Simulation summary

The reaction H* + H* → H2(g) (recombinative desorption) at the two atoms of one dimer (Si-H and Si-H) on otherwise clean Si(001)-2×1 with one P atom substituted at the nearest equivalent top-layer site that is not bonded to the site (2.36 nm² supercell) was studied in RPBE//r2SCAN+rVV10 (remark: r2SCAN+rVV10 missed its lab check on barriers), where its activation barrier equals 2.43 eV and its reverse barrier (from the adsorbed products) equals 0.68 eV. The reaction Si-Si + H2 → Si-H + H-Si of one molecule with one Si-Si bond in hydrogenated amorphous silicon carbide (SiC:H) with 42% H (modelled as Si40C44H60) (at one 2.41 Å bond picked as typical, with the attacked Si bonded to 3 C and 1 Si, and the leaving Si to 3 C and 1 Si at angles of 100°, 104° and 118° to the bond) was studied in rev-vdW-DF2 on r2SCAN+rVV10 geometries (remark: barely checked against measurements; the glass is a bond-switching model; other bonds change too; probably about 0.2 eV too low, to judge by coupled cluster on molecules; the highest of 4 saddles; the molecule is no longer intact at the start; the search may have missed a lower form), where its activation barrier (from the molecule's lowest state beside the bond) equals 2.05 eV. Within HSE06-D3(BJ)//r2SCAN+rVV10, the reaction O-H* + SiHCl3 → O-SiCl3* + H2 on methylated amorphous SiO₂ with 2.8 Si-CH₃/nm² and 1.4 OH/nm² (model of SiOCH) (surface cell area 1.45 nm²) (remark: r2SCAN+rVV10 missed its lab check on barriers; one patch of a glass that a learned potential made; the slab may have a lower form) is found to have an activation barrier (from the adsorbed state) of 1.69 eV and a transition-state energy (relative to the separated reactants) of 1.06 eV. The reaction MoCl5 → MoCl4* + Cl* on bare Cu(111) (0.88 nm² cell) was studied in r2SCAN+rVV10 (remark: this method missed its lab check on barriers), where its activation barrier (from the adsorbed state) equals 0.26 eV and its transition-state energy (relative to the separated reactants) equals -3.57 eV. Within rev-vdW-DF2 on r2SCAN+rVV10 geometries, the reaction P-O + H2O → P-OH + H-O of one molecule with one P-O bond in BPSG dielectric containing three boron and two phosphorus atoms per 14 silicon atoms (represented by Si₂₈B₆P₄O₇₅) (for cleavage of one typical 1.56 Å bond between the P under attack (bound to 4 O) and the departing O (bound to 1 P and 1 Si, bond angle 147°)) (remark: barely checked against measurements; the glass is a bond-switching model; other bonds change too; probably about 0.2 eV too low, to judge by coupled cluster on molecules; the highest of 2 saddles; the H passes by way of another atom; includes the molecule's move from another atom, where it may react more easily; a higher saddle may lie on the way) is found to have an activation barrier (from the molecule's lowest state beside the bond) of 1.70 eV. Within ωB97M-V//r2SCAN+rVV10 with a CCSD(T) cluster correction, the reaction BCl3(g) + H* → BCl2* + HCl(g) (exchange with a surface group; the two bonds swap partners) at a surface Ge atom on H-covered Ge(001)-2×1 (2.56 nm² supercell) (remark: not checked against measurements) is found to have an activation barrier (from the adsorbed state) of 1.50 eV, a transition-state energy (relative to the separated reactants) of 1.26 eV, a reverse barrier (from the adsorbed products) of 1.05 eV and an overall barrier (largest rise from any state to a later one, desorption included) of 1.50 eV. The reaction Te (adatom) + Si (top layer) → Te (top layer) + Si (adatom) (an adatom's exchange into the top layer) on clean Si(001)-2×1 with +1.5% in-plane biaxial strain (2.44 nm² supercell) was studied in HSE06-D3(BJ)//r2SCAN+rVV10 (remark: not checked against measurements; a bare dimer is flat rather than buckled in some state; a lower path may exist; a structure isn't fully relaxed; on this stretched face a flat dimer may be lower), where its activation barrier equals 2.38 eV and its reverse barrier equals 1.44 eV. Within rev-vdW-DF2//r2SCAN+rVV10, the etch step *Hf + *OH + HF(g) + HF(g) → *Hf-F + HF(g) + H2O(g) (HF turning OH into H2O, with a second HF as the proton's relay) on monoclinic HfO₂(1̄11) hydroxylated with 2.3 terminal OH, 2.3 bridging OH and 2.3 H₂O per nm² (1.31 nm² supercell) (remark: not checked against measurements; a barrierless path may exist; a higher saddle may lie on the way; a lower path may exist; the saddle covers only a later part of the step) is found to have an activation barrier (from the start of the path) of 0.05 eV and a transition-state energy (relative to the separated reactants) of -2.11 eV. The etch step (*Si)SiCl3 + HCl(g) → *SiH + SiCl4(g) (HCl breaking the last Si-Si back bond; once the site has reacted with 2 HCl) on H-terminated Si(100)-(2×1), one H per dimer atom (1.18 nm² supercell) was studied in r2SCAN+rVV10 (remark: this method missed its lab check on barriers; a lower path may exist; other bonds change too), where its activation barrier (from the adsorbed state) equals 2.22 eV, its transition-state energy (relative to the separated reactants) equals 2.06 eV and its reverse barrier (from the adsorbed products) equals 1.68 eV. The reaction Ru(dmbd)(CO)3 → C9H9O3Ru* + H* (by C-H scission; Ru(dmbd)(CO)3 = tricarbonyl(2,3-dimethylbutadiene)ruthenium) on clean (0001) facet of Co (surface cell area 0.84 nm²) was studied in rev-vdW-DF2//r2SCAN+rVV10 (remark: r2SCAN+rVV10 missed its lab check on barriers; crowded by its periodic images), where its activation barrier (from the adsorbed state) equals 0.51 eV and its transition-state energy (relative to the separated reactants) equals -2.03 eV. The reaction Si-N + CH3OH → Si-OCH3 + H-N of one molecule with one Si-N bond in amorphous Si₄₄N₆₂H₂₆ (a model of SiN:H at 20 at.% H concentration) (site-averaged over 3 representative bonds) was studied in r2SCAN on r2SCAN+rVV10 geometries (remark: barely checked against measurements; the glass is a bond-switching model; probably about 0.2 eV too low, to judge by coupled cluster on molecules; many such bonds gave no path; at some sites the attacked bond doesn't fully break; a higher saddle may lie on the way; at some sites it includes the molecule's move from another atom, where it may react more easily), where its activation barrier (from the molecule's lowest state beside the bond) equals 1.86 eV. The etch step (*N)2(*NH)Si(SH) + HF(g) + H2O(g) → (*N)2(*NH)SiF + H2O(g) + H2S(g) (HF replacing SH, with H2O as the proton's relay) on (0001)-oriented β-Si₃N₄ covered by NH₂ and NH species at respective areal densities of 6.0 and 6.0 per nm² (cell area 1.50 nm²) was studied in rev-vdW-DF2//r2SCAN+rVV10 (remark: r2SCAN+rVV10 missed its lab check on barriers; a barrierless path may exist; a higher saddle may lie on the way; a lower adsorbed state, with the proton already passed, may exist), where its activation barrier (from the adsorbed state) equals 1.62 eV. The etch step *AuCl2 + *Cl → AuCl3(g) (the Au is an adatom, and takes Cl from the terrace) on Au(111) with a terrace Cl coverage of 5.2 nm⁻² (1.16 nm² supercell) was studied in r2SCAN+rVV10 (remark: not checked against measurements; the saddle may be that of another motion), where its activation barrier equals 0.91 eV, its reverse barrier (from the adsorbed products) equals 0.18 eV and its overall barrier (largest rise from any state to a later one, desorption included) equals 3.59 eV. The reaction MoO2(acac)2 → MoO(acac)2* + O* (MoO2(acac)2 = bis(acetylacetonato)dioxomolybdenum) on bare W(110) (1.48 nm² cell) was studied in rev-vdW-DF2//r2SCAN+rVV10 (remark: r2SCAN+rVV10 missed its lab check on barriers; a higher saddle may lie on the way; other bonds change too; the adsorbed molecule has a nearly broken bond; the saddle may be that of another motion), where its activation barrier (from the adsorbed state) equals -0.18 eV. The reaction Mo(NMe2)4 → Mo(NMe2)3* + NMe2* (Mo(NMe2)4 = tetrakis(dimethylamido)molybdenum) at a full inhibitor layer of aniline (bound by aniline → C6H6N* + ½ H2; 2.6 per nm²), less one molecule per cell, on clean (110) facet of Mo (surface cell area 1.54 nm²) was studied in r2SCAN+rVV10 (remark: not checked against measurements; an unconfirmed saddle; its electronic state is in doubt), where its activation barrier (from the adsorbed state) equals 1.04 eV. Within rev-vdW-DF2//r2SCAN+rVV10, the reaction [C4H10O3P]* + Mo(cht)(CO)3 → [C4H10O3P]Mo(cht)(CO)2* + CO (Mo(cht)(CO)3 = tricarbonyl(cycloheptatriene)molybdenum) at a full inhibitor layer of butylphosphonic acid (bound by BuPO3H2 → PC4H10O3* + ½ H2; 5.6 per nm²), less one molecule per cell, on bare TiN(100) (1.78 nm² cell) (remark: not checked against measurements; a higher saddle may lie on the way; a spectator ligand has slipped on or left its metal; its electronic state is in doubt) is found to have an activation barrier (from the adsorbed state) of 3.83 eV. The reaction MoOCl4 → MoOCl3* + Cl* on OH-terminated amorphous Al₂O₃ (7.2 OH nm⁻²) (surface cell area 1.11 nm²) was studied in HSE06-D3(BJ)//r2SCAN+rVV10 (remark: r2SCAN+rVV10 missed its lab check on barriers; includes a surface proton's move; one patch of a glass that a learned potential made; the saddle may be that of another motion; the slab has a lower form), where its activation barrier (from the adsorbed state) equals 1.36 eV. Within rev-vdW-DF2//r2SCAN+rVV10, the reaction AlCl3(g) + H* → AlCl2* + HCl(g) (exchange with a surface group; the molecule's Cl atom bonds to the surface group's H atom, and the rest of the molecule stays on the surface) at a surface Ga atom on H-passivated GaN(0001) (θ_H = 0.75 ML, cell area 1.05 nm²) (remark: not checked against measurements) is found to have an activation barrier (from an intermediate) of 1.19 eV, a transition-state energy (relative to the separated reactants) of -0.53 eV, a reverse barrier (from an intermediate) of 0.95 eV and an overall barrier (largest rise from any state to a later one, desorption included) of 1.77 eV. The reaction PH2* → PH* + H* (decomposition of an adsorbed fragment; the group's H moves to a surface Si atom that is three or more bonds from its site, and its P atom bonds to a surface Si atom that is two bonds from its site) at the two atoms of one dimer (Si-PH2 and Si-H) on otherwise clean Si(001)-(2×1) with one subsurface C atom directly below the reaction site (2.36 nm² supercell) was studied in HSE06-D3(BJ)//r2SCAN+rVV10 (remark: r2SCAN+rVV10 missed its lab check on barriers), where its activation barrier (from an intermediate) equals 0.88 eV and its reverse barrier equals 2.07 eV. The etch step *NbCl2 + *Cl → NbCl3(g) (the Nb is an adatom, and takes Cl from the terrace) on Nb(110) with 0.8 Cl per nm² on its terrace (1.23 nm² cell) was studied in RPBE//r2SCAN+rVV10 (remark: not checked against measurements; a higher saddle may lie on the way; the saddle may be that of another motion), where its activation barrier equals 0.53 eV and its reverse barrier (from the adsorbed products) equals 0.07 eV. The reaction PhCOOH → C7H5O2* + H* (by O-H scission; PhCOOH = benzoic acid) on bare Ru(0001) (1.01 nm² cell) was studied in r2SCAN+rVV10 (remark: this method missed its lab check on barriers), where its activation barrier (from the adsorbed state) equals 0.51 eV and its transition-state energy (relative to the separated reactants) equals -2.94 eV. Within rev-vdW-DF2//r2SCAN+rVV10, the ligand transfer O* + MoF6 → O-MoF5* + F*, which hands F to a top Ga atom (originally bonded to 3 O) on bare β-Ga2O3(010) (1.37 nm² cell) (remark: not checked against measurements; a surface atom is also pulled from its site; the surface is metastable, as it has a lower form) is found to have an activation barrier (from the adsorbed state) of 0.58 eV. Within r2SCAN+rVV10, the reaction BuSH → C4H9S* + H* (by C-H scission; BuSH = butanethiol) on bare Ir(111) (1.02 nm² cell) (remark: this method missed its lab check on barriers) is found to have an activation barrier (from the adsorbed state) of 0.74 eV and a transition-state energy (relative to the separated reactants) of -1.21 eV. Within r2SCAN+rVV10, the etch step HF(g) → F (on 1 In) + H (on 1 O) (HF splitting its H-F bond, starting over Zn and O) on amorphous InGaZnO₄ (6.9 OH/nm²) (1.16 nm² supercell) (remark: not checked against measurements; one patch of a glass that a learned potential made; the surface is metastable, as it has a lower form) is found to have an activation barrier (from the adsorbed state) of 0.15 eV, a transition-state energy (relative to the separated reactants) of -0.67 eV and a reverse barrier of 0.21 eV. The reaction C5H7O2* + H2 → Hacac + H* at a full inhibitor layer of acetylacetone (enol) (bound by Hacac + OH* → C5H7O2* + H2O; 3.0 per nm²) on hydroxylated ZrO₂(1̄11) in the monoclinic phase, with 4.5 bridging OH/nm² (surface cell area 1.33 nm²) was studied in rev-vdW-DF2//r2SCAN+rVV10 (remark: r2SCAN+rVV10 missed its lab check on layers' densities and losses), where its activation barrier (from the adsorbed state) equals 2.21 eV, its transition-state energy (relative to the separated reactants) equals 2.16 eV, its reaction energy (from the separated reactants to the adsorbed products) equals 1.90 eV, its reaction energy (from the separated reactants to the separated products) equals 2.49 eV and its desorption energy of the gaseous product equals 0.59 eV. Within r2SCAN+rVV10, the reaction HfI4 → HfI3* + I* on amorphous WO₃ with 4.1 × 10¹⁴ OH/cm² (model of W native oxide) (surface cell area 1.46 nm²) (remark: this method missed its lab check on barriers; from a constrained structure, not a true saddle; one patch of a glass that a learned potential made) is found to have an activation barrier (from the adsorbed state) of 0.25 eV and a transition-state energy (relative to the separated reactants) of -1.03 eV. Within r2SCAN+rVV10, the reaction Ge2H6(g) → Ge2H5* + H* (dissociative adsorption) at the two atoms of one dimer (bare Ge and bare Ge) on clean Si(001) 2×1 (2.36 nm² supercell) (remark: this method missed its lab check on barriers; a barrierless path may exist) is found to have an activation barrier (from the adsorbed state) of 0.56 eV, a transition-state energy (relative to the separated reactants) of -0.15 eV, a reverse barrier of 1.99 eV and an overall barrier (largest rise from any state to a later one) of 0.56 eV. The reaction Na-O + H2O → Na-OH + H-O of one molecule with one Na-O bond in amorphous Na₂Si₂O₅ network (at a representative 2.23 Å Na–O bond, with the attacked Na coordinated by 5 O, and the leaving O by 1 Si and 3 Na at 97°, 97° and 134° to that bond) was studied in r2SCAN on r2SCAN+rVV10 geometries (remark: barely checked against measurements; a learned potential made the glass; other bonds change too; probably about 0.2 eV too low, to judge by coupled cluster on molecules; the search is unsure in glasses with a metal; includes the molecule's move from another atom, where it may react more easily; the attacked bond doesn't fully break), where its activation barrier (from the molecule's lowest state beside the bond) equals 1.65 eV.